{"compound": "CuGaI4", "space_group": "I-4", "method": "LDA", "magnetic moment per atom [μB/atom]": 0.0}
{"compound": "ZrGeO4", "space_group": "I41/amd", "method": "r²SCAN", "magnetic moment per atom [μB/atom]": 0.0}
{"compound": "ZnAlNOF6", "space_group": "C2/m", "method": "r2SCAN+rVV10", "magnetic moment per atom [μB/atom]": 0.0}
{"compound": "cation-ordered orthorhombic ZnTiN2", "method": "r2SCAN+rVV10", "magnetic moment per atom [μB/atom]": 0.0}
{"compound": "LiBe4", "space_group": "I4/m", "method": "r²SCAN", "magnetic moment per atom [μB/atom]": 0.0}
{"compound": "NiGaO3", "space_group": "P-1", "method": "r2SCAN+U", "magnetic moment per atom [μB/atom]": 0.0}
{"compound": "ReTc2Si", "space_group": "P4/mmm", "method": "r²SCAN", "magnetic moment per atom [μB/atom]": 0.0}
{"compound": "Zr2TlC", "space_group": "R-3m", "method": "r²SCAN", "magnetic moment per atom [μB/atom]": 0.0}
{"compound": "La9Ce3N13", "space_group": "R3", "method": "r²SCAN", "magnetic moment per atom [μB/atom]": 0.0}
{"compound": "Mg2AlSbN4", "space_group": "Pmn21", "method": "r²SCAN", "magnetic moment per atom [μB/atom]": 0.0}
{"compound": "Ga3SiAs3", "space_group": "R3", "method": "r²SCAN", "magnetic moment per atom [μB/atom]": 0.0}
{"compound": "Cs2MgSnTe4", "space_group": "C2/c", "method": "r2SCAN+rVV10", "magnetic moment per atom [μB/atom]": 0.0}